[PBEsol] tantalum tungsten titanium carbide TaWTi2C4 (space group R3m): bulk modulus B = 313 GPa
[r2SCAN] potassium strontium tin telluride K2SrSnTe4 (space group I-42m) (remark: without LO-TO splitting): top zone-centre optical mode = 179 1/cm